Q: What does PBEsol on HSE06 geometries give for substitutional Au (AuC) in cubic C (Fd3̄m, cubic) (charge +1, spin 1, about C3v symmetry, nucleus: Au with 7 C at 1.90 to 2.52 Å, part of the defect and with the most spin) (remark: transition-metal guests' couplings missed their lab check; the orbital term is left out, and may be large)?
A: The isotropic HFCC of gold-197 is -33.7 MHz and the axial hyperfine constant b of the ¹⁹⁷Au nucleus (where A∥ = a + 2b) is -20.2 MHz.

Task: estimate the DD-PBE0 result for interstitial H in amorphous In-Ga-Zn-O with an In:Ga:Zn atomic ratio of 1:3:2 (structure 3, 168 atoms per cell) (remark: a learned potential made the glass; the activation energy is too high, to judge by measurements).
Answer: percolation barrier for migration, referenced to the deepest site, charge +1 1.62 eV

Q: What does PBEsol ΔSCF on r2SCAN geometries give for a H–La defect pair (Hᵢ–La_Hf) in ordered Hf₀.₅Zr₀.₅O₂ (Pc, monoclinic) (polar orthorhombic phase, Hf and Zr in alternate (001) planes, charge 0, atom: O with 1 H at 0.98 Å, 1 Hf at 2.11 Å, 1 Zr at 2.28 Å and 1 La at 2.46 Å, 1.0 Å from the defect) (remark: such values missed their lab check)?
A: The O 1s core-level shift relative to the same site in the perfect crystal is 2.00 eV and the O 1s binding energy minus its site-averaged value in the defect-free lattice is 1.77 eV.

Task: estimate the r2SCAN on HSE06 geometries result for a Mg–Mg defect pair (MgAl–MgAl) in alpha-Al₂O₃ (R3̄c, rhombohedral) (charge +1, spin 3/2, about C1 symmetry, nucleus: O with 3 Al at 1.86 to 2.19 Å and 1 Mg at 1.97 Å, 2.95 Å from the atom with the most spin) (remark: the ground state is unsure; in a test radical the isotropic part was over 25% off the all-electron value).
Answer: ¹⁷O Fermi contact term -21.7 MHz and ¹⁷O anisotropic HFCC A_aniso (A∥ = A_iso + 2A_aniso) -28.2 MHz

Task: estimate the r2SCAN result for a vacancy–Li defect pair (VN–LiAl) in wurtzite AlN (P6₃mc, hexagonal) (charge state +1) (remark: such values missed their lab check, which had only other elements).
Answer: initial-state Al 2p core-level binding-energy shift relative to the perfect crystal (single atom 2.9 Å from the defect center, lower value of the 2 inequivalent sites at that distance) 0.19 eV, initial-state Al 2p core-level binding energy shift relative to the pristine crystal, averaged over 2 atoms at 2.9 Å from the defect center (higher value of 2 inequivalent site types at that distance) 1.39 eV, ΔE_B(Al 2p) w.r.t. perfect bulk (initial-state approx., 1 atom, 3.1 Å from defect center) 1.04 eV, initial-state Al 2p core-level shift (CLS) in binding energy vs. pristine bulk, mean over 2 atoms 3.2 Å from the defect centre -0.08 eV, initial-state Al 2p core-level shift (CLS) in binding energy vs. pristine bulk, mean over 2 atoms 3.5 Å from the defect centre -0.10 eV and initial-state Al 2p core-level shift (CLS) in binding energy vs. pristine bulk, mean over 2 atoms 3.8 Å from the defect centre -0.16 eV

Task: estimate the rev-vdW-DF2 result for the band of the rock of CH3 bonded to N (mixed with the antisymmetric N-C stretch of CH3 bonded to N; the 3rd highest in wavenumber of 4 such; one mode per cell) at the reacting site after the step SiMe3(NMe2) → SiMe3* + NMe2* on uncovered hexagonal La₂O₃(0001) (supercell cross-section 1.2 nm²) (remark: such values missed their lab check in r2SCAN+rVV10; the product may have lower forms).
Answer: harmonic vibrational frequency 1027 cm⁻¹

Task: estimate the rev-vdW-DF2 result for an ordered monolayer of the thiol C11H25NS (R-SH → RS* + H*, R = 11-aminoundecyl, H* on a surface anion) on pristine (001) facet of monoclinic-phase HfO₂ (3.79 × 10¹⁴ molecules/cm², 1 per cell) (remark: this kind of calculation missed its lab check; such changes were mostly too negative; the surface may rebuild to a lower form).
Answer: surface-dipole contribution to the work function change on coating (vacuum-level step, no band bending) -1.16 eV

Task: estimate the r2SCAN result for the (100) cubic BaO₃Zr surface (Pm3̄m, cubic) (cubic perovskite structure, 16.8 Å slab, relaxed in the 1×1 cell, cut between atomic planes 2.10 Å apart, with Zr and O outermost on one side and Ba and O on the other, on the side cut with Zr and O outermost, for the Zr atom 0.03 Å below the outermost atom) (remark: may depend on the slab's thickness).
Answer: atomic displacement along the outward surface normal from the bulk-truncated position -0.12 Å, in-plane shift Δr_∥ from the bulk lattice site 0.00 Å, q_Bader 2.60 e and minimum Zr-O distance 1.979 Å

Task: estimate the HSE06-D3(BJ)//r2SCAN+rVV10 with a ωB97M-V cluster correction result for the etch step (*N)Si(OH)3 + H2O(g) → *NH + Si(OH)4(g) (H2O breaking the last Si-N back bond, with a neighbouring group of the surface as the proton's relay; once the site has reacted with 2 H2O) on β-Si₃N₄(0001) with surface group densities of 6.0 nm⁻² for OH and 6.0 nm⁻² for NH (supercell cross-section 1.50 nm²) (remark: not checked against measurements; a better way to the gas may need less; the reference surface relaxed to a lower form; the surface is metastable, as it has a lower form).
Answer: desorption energy E_des of the volatile product 1.05 eV

Task: estimate the r2SCAN on r2SCAN+rVV10 geometries result for Cl-doped HfS₂ (P3̅m1), 2.08% Cl_S, 6.2×10²⁰ cm⁻³ (periodically doped bulk layered solid, neutral dopants, cell held at the pristine r2SCAN+rVV10 size and shape, no spin-orbit interaction) (remark: not checked against measurements).
Answer: doped-to-undoped band velocity ratio at the Fermi surface, corrected for supercell band folding 0.96, Bloch character of the unfolded band at the Fermi energy 87 %, Cl-projected weight of the band at E_F 0.3 % and fraction of the band on the replaced host atom prior to doping, at the Fermi surface 0.4 %

Q: What does r2SCAN give for Os on Mo's site in MoSi2 (I4/mmm) (remark: not checked against measurements; may not be converged with the cell's size)?
A: The solution energy of Os relative to bulk Os and bulk Mo is 0.83 eV.

Task: estimate the r2SCAN ΔSCF on r2SCAN+rVV10 geometries result for a C atom (in C2H6Al; bonded to 3 H and Al; C-Al 1.98 Å) of the adsorbed product of the step AlMe3 → AlMe2* + Me* on clean InP(110) (adsorption density 0.68 nm⁻²) (remark: its lab check passed, but had no case like this; the product may have lower forms).
Answer: binding energy E_b of the carbon 1s level with respect to the vacuum level of the surface without adsorbates (calibrated to one measured line) 288.54 eV